Simulation summary

B2GP-PLYP-D3(BJ)//ωB97X-D3(BJ) gives the gas-phase dissociative ionization e⁻ + Y(OH)(OEt)2 → Y(OEt)2 + OH⁺ + 2 e⁻ (remark: not checked against measurements) a thermodynamic threshold (T = 0 K) of 18.14 eV.
PBEsol ΔSCF on r²SCAN geometries predicts that a zirconium substitutional on lanthanum next to a silicon substitutional on lanthanum in hexagonal La<sub>2</sub>O<sub>3</sub> (charge +2, atom: O with 1 Si at 1.68 Å, 1 Zr at 2.20 Å and 2 La at 2.54 Å, 1.7 Å from the defect) (remark: such values missed their lab check) has an O 1s XPS chemical shift vs. the equivalent site in the defect-free crystal of 1.48 eV and an O 1s binding energy minus its site-averaged value in the defect-free lattice of 1.61 eV.
r²SCAN predicts that antipolar orthorhombic Pbca HfO<sub>2</sub> with a tin cation fraction of 6.25% (polar-phase (001) in-plane lattice, ε<sub>∥</sub> = +2%, this phase in its lowest-energy epitaxial orientation, single quasirandom Hf<sub>30</sub>Sn<sub>2</sub>O<sub>64</sub> supercell) (remark: not checked against measurements) has a shortest lattice parameter of the pseudocubic cell of 4.928 Å, an intermediate pseudocubic lattice parameter of 5.128 Å and a longest edge of the pseudocubic cell of 5.360 Å.
r²SCAN with a full core hole gives an O atom (neighbours Zn at 1.97 Å (which has 4 O), Zn at 1.99 Å (4 O), Zn at 2.09 Å (4 O), In at 2.16 Å (5 O)) in amorphous In-Zn oxide (In:Zn = 1:2) (defect-free, quenched sample 4, 1 eV broadening, energy scale calibrated to ZnO's measured peak) (remark: such values missed their lab check; a learned potential made the glass) an E<sub>onset</sub> (O K-edge, σ = 0.25 Mb) of 531.59 eV, a spectral centroid E<sub>c</sub> of the oxygen K-edge absorption in the range 528 to 548 eV of 538.39 eV, an O K-edge XAS peak position (1st of 2 peaks) of 535.1 eV and an O K-edge absorption peak energy (2nd of 2 peaks) of 537.8 eV.
LAK on r²SCAN geometries gives an O atom (bonded to 1 Ga and 2 Zn; 2.86 Å from the defect) at interstitial H (charge -1; as H on metal; nearest metals Ga at 1.6 Å, Zn at 2.9 Å, Zn at 3.1 Å, Ga at 3.2 Å and Zn at 3.4 Å) in amorphous Ga-Zn oxide (Ga:Zn = 1:2) (remark: such values missed their lab check; a learned potential made the glass; usually not the lowest form at this charge) a ¹⁷O C_Q of 4.06 MHz.
r²SCAN gives interstitial Mg at the threading screw (c-type) dislocation in AlN in P6<sub>3</sub>mc (b = [0001], line direction [0001], lowest-energy core found, one defect every 10.0 Å along the line) a distance between magnesium and its closest atom in the bulk, charge +2 of 2.01 Å and a Löwdin charge of Mg in the bulk, charge state +2 of 1.74 e.
rev-vdW-DF2 predicts that AlH2(dmap) adsorbed on Al-terminated Ni2Al3(10-11) (dmap: 1-dimethylamino-2-propoxide) has a shortest aluminum-aluminum bond from adsorbate to surface of 2.61 Å, a shortest Al–Ni bond length between adsorbate and surface of 2.66 Å, a shortest O–Al bond length between adsorbate and surface of 1.89 Å, a shortest H–Al bond length between adsorbate and surface of 1.74 Å, a longest carbon-carbon bond length in the adsorbate of 1.53 Å and a d(Al–O) in the adsorbate of 1.89 Å.
HSE06-D3(BJ)//r²SCAN+rVV10 predicts that the ligand transfer F* + HCOOH → HCOO* + HF, which hands HCOO to a top Al atom (originally bonded to 2 O and 2 F) on amorphous Al<sub>2</sub>O<sub>3</sub> with 7.2 F/nm² (simulation cell with a 1.11 nm² cross-section parallel to the surface) (remark: not checked against measurements; one patch of a glass that a learned potential made; the surface is metastable, as it has a lower form) has an energy of the most stable bound state found, relative to the separated reactants of -1.20 eV.
LDA on PBEsol geometries gives randomly placed Al atoms on Ni sites in Ni<sub>3</sub>Al in Pm-3m (8% Ni-site defects, equivalent to 5.8 in every 100 lattice sites, spins initialized ferromagnetically) (remark: any ferromagnetism of this host is weak, and may not be real) a density of states at the Fermi level of 0.71 states/(eV atom).
r²SCAN gives Nb on Hf's site next to Si on Hf's site in monoclinic HfO2 in P21/c (net spin 1 μB at charge +2 and 0 μB at charge +1) (remark: the same atoms are lower as another defect; one charge would lose its carrier to a band; the host also self-traps holes; such energies were too low in their lab check) a vertical absorption energy for exciting a valence band electron to the defect at charge +2 of 1.09 eV.
PBE0-D3(BJ) on r²SCAN+rVV10 geometries predicts that the reaction Ta-N + CH3OH → Ta-OCH3 + H-N of one molecule with one Ta-N bond in Ta<sub>3</sub>N<sub>5</sub> (amorphous) (attack at the Ta of one TaN6 unit, on a typical 2.04 Å bond whose leaving N is shared by 4 Ta at 99°, 112° and 127° to it) (remark: a learned potential made the glass) has a theoretical supercell bandgap at the Γ point prior to insertion of the molecule of 2.97 eV.
HSE06 ΔSCF predicts that an added Sn atom (bonded to 6 O at 2.01 to 2.14 Å; 3.0 Å into the amorphous InGaZnO4 from the interface) at Sn on Ga's site with added F (charge 0; 2.8 Å into the amorphous InGaZnO4 from the interface) in a stack of a-Al<sub>2</sub>O<sub>3</sub> on a-InGaZnO<sub>4</sub> (remark: atoms' shifts narrowly missed their lab check; one small model of the interface; includes a wider rearrangement of the stack) has a Sn 3d5/2 core-electron binding energy (CEBE) relative to E<sub>v</sub> of amorphous InGaZnO<sub>4</sub>, after one-point calibration to experiment of 484.08 eV.
PBEsol gives the band of the antisymmetric Si-C stretch of CH3 bonded to Si (mixed with the rock of CH3 bonded to Si; 2 modes per cell) at the reacting site after the step Ge-H* + SiMe3(NMe2) → Ge-SiMe3* + HNMe2 on 2×1-reconstructed (100) face of germanium with one hydrogen atom chemisorbed on every dimer atom (cell covering 1.3 square nanometres) (remark: the product may have lower forms) an average length of the bonds undergoing the stretching vibration of 1.875 Å.
r²SCAN-D4//ωB97X-D3(BJ) predicts that the protolytic elimination of HCl from MoH<sub>2</sub>Cl<sub>2</sub> + H<sub>2</sub> to form MoH<sub>3</sub>Cl in the gas phase (remark: the same calculation in ωB97M-V missed its lab check on transition metals' reaction enthalpies) has an enthalpy change of the reaction at 298 K of 147.4 kJ/mol.
ωB97X-D3(BJ) gives the transition state for the gas-phase ligand-exchange reaction RuCl₄ + SiH₂Cl₂ → RuHCl₃ + SiHCl₃ (on the S = 0 spin surface) a r_Ru–Cl (breaking bond) of 2.27 Å, a Ru–Cl Mayer BO (bond being broken) of 0.70, a r_Si–H (breaking bond) of 1.88 Å, a Si–H Mayer BO (bond being broken) of 0.28, a r_Ru–H (forming bond) of 1.63 Å and a MBO of the forming Ru–H bond of 0.60.
r²SCAN predicts that an In atom (bonded to 5 O; 3.05 Å from the defect) at an O vacancy holding one H (charge +1; as H on metal; the missing O was bonded to 2 In and 1 Ga; nearest metals Ga at 1.9 Å, In at 2.1 Å, In at 2.4 Å, Ga at 3.0 Å and In at 3.1 Å) in amorphous In-Ga oxide (In:Ga = 2:1) (remark: such values missed their lab check, which had only other elements; a learned potential made the glass) has an indium-115 quadrupolar coupling C_Q of -178 MHz and an asymmetry parameter of the nuclear quadrupole interaction of 0.41.
harmonic transition-state theory on rev-vdW-DF2 predicts that the reaction Mo(PF3)6* → Mo(PF3)5* + PF3* on Si-terminated tetragonal MoSi2(112) precovered with 1.2 N(CH3)2 per nm² (1.65 nm² cell) (remark: this method missed its lab check on clean surfaces' barriers; may be too fast, as any rise to the separated fragments isn't counted) has a log10(k<sub>f</sub>/s⁻¹) at 200 °C of -0.5, a log10(k<sub>f</sub>/s⁻¹) at 300 °C of 1.9, a log10(k<sub>f</sub>/s⁻¹) at 400 °C of 3.6 and a log10 of the reactive sticking coefficient at 300 °C, neglecting site blocking by the layer of -11.2.
PBEsol ΔSCF on HSE06 geometries predicts that an O atom (bonded to 2 Si at 1.61 to 1.63 Å with an angle of 171°; 2.7 Å from the defect's centre; 1.4 Å into the amorphous SiO2 from the interface at the C face (000-1) of 4H-SiC) at a C dangling bond (backed by three Si) with added F (charge 0; 0.2 Å into the 4H-SiC from the interface at the C face (000-1) of 4H-SiC) in a stack of 4H-SiC substrate with its polar faces covered by nitrided SiO<sub>2</sub> (remark: atoms' shifts narrowly missed their lab check; one small model of the interface) has an O 1s core-electron binding energy shift (ΔCEBE), zeroed at the interior average of the amorphous SiO<sub>2</sub> film without the defect of -0.54 eV, an initial-state contribution to the O 1s core-level shift relative to the mean line position inside defect-free amorphous SiO<sub>2</sub> of -0.11 eV and a final-state contribution to the O 1s core-level shift relative to the mean line inside defect-free amorphous SiO<sub>2</sub> of -0.43 eV.
LAK on r²SCAN geometries gives a Ga atom (bonded to 5 O; to 4 O without the defect; 3.52 Å from the defect) at an O vacancy with one H 4.8 Å away (charge -1; as H on metal; the missing O was bonded to 1 In and 2 Zn; the metals nearest to the vacant site are In at 1.4 Å, Zn at 2.0 Å, Zn at 2.5 Å, Zn at 3.1 Å and Zn at 3.3 Å) in a-InGaZnO (In:Ga:Zn = 1:1:2) (remark: such values missed their lab check; a learned potential made the glass; metals trap two of the electrons, and in HSE06 such forms are almost never as stable as charge +1) a gallium-71 quadrupolar coupling C_Q of -11.4 MHz.
rev-vdW-DF2 gives an ordered monolayer of the alkyne C10H18 (R-C≡CH → RCC* + ½ H2, R = octyl) on clean aluminum (111) surface (packing density 4.84 molecules/nm², 1 per supercell) a gauche defect count of the molecular tails of 0 per cell, an average number of bonds to the surface of 2 per molecule and an average C(molecule)–Al(surface) bond distance of 2.17 Å.
rev-vdW-DF2 gives Me-amd adsorbed on Al/Cu-terminated η2-CuAl(001) (axes b < c < a) (Me-amd: N,N'-dimethylacetamidinate) (remark: this method missed its lab check) an E<sub>f</sub> [CH<sub>4</sub>(g)/NH<sub>3</sub>(g)/H<sub>2</sub>(g) reference] of 2.12 eV.
PW6B95-D3(BJ)//ωB97X-D3(BJ) predicts that the product complex of the gas-phase ligand exchange SiF4 + Al(N(CH3)2)3 → SiF3N(CH3)2 + Al(N(CH3)2)2F (singlet spin state) (remark: not checked against measurements) has an enthalpy relative to the separated reactants at 298 K of -150.4 kJ/mol.
r²SCAN ΔSCF on r²SCAN+rVV10 geometries predicts that a surface Ni atom (bonded to 5 Si, and to C and Ni of the adsorbate; 0.3 Å above the adsorbate-free surface's top heavy atom) beside intact adsorbed Ni(CO)4 on clean (010)-oriented NiSi surface (Pnma convention, b shorter than a and c) (coverage = 0.89/nm2) (remark: its lab check passed, but had no case like this; the thin slab distorts; the surface is metastable, as it has a lower form; partly dissociated, with a bond stretched by over 18%; its calibration, in a metal, may not carry over; at best metastable, as a reacted form is lower) has a Ni 2p3/2 BE (vs. E<sub>F</sub>, one-point calibration to experiment) of 853.39 eV.
HSE06 gives Ni on Y's site in cubic Y2O3 in Ia-3 (charge 0, spin 1/2, on the Y site with 6 O at a mean 2.28 Å, about Ci symmetry, nucleus: Y with 6 O at 2.24 to 2.33 Å, 3.96 Å from the atom with the most spin, mean of 2 alike) an atomic spin population (Voronoi partitioning) of 0.000 electrons and a p-orbital spin population in the atom's PAW sphere of -0.001 electrons.